{"compound": "Ru(chd) adsorbed on Ru(10-15) precovered with 11.8 O per nm²", "system": "1.35 nm² cell, chd: 1,3-cyclohexadiene", "method": "rev-vdW-DF2", "remark": "this method missed its lab check on clean surfaces; the layer rearranges into a higher form than its reference, and a lower one may exist; the search may have missed a lower arrangement of the layer; it binds differently on the clean surface", "E_ads − E_ads(clean surface), positive if weaker [eV]": 1.42}